Simulation summary

1. SiC (P63mc), wurtzite structure, in shear on (0001) along [2-1-10], other stresses relaxed: r2SCAN interatomic distance of the most elongated Si-C neighbor pair at 0% applied shear strain 1.882 Å, interatomic distance of the most elongated Si-C neighbor pair at 1.4% applied shear strain 1.886 Å, interatomic distance of the most elongated Si-C neighbor pair at 3.5% applied shear strain 1.893 Å, interatomic distance of the most elongated Si-C neighbor pair at 7% applied shear strain 1.904 Å, interatomic distance of the most elongated Si-C neighbor pair at 10.5% applied shear strain 1.916 Å, interatomic distance of the most elongated Si-C neighbor pair at 14% applied shear strain 1.929 Å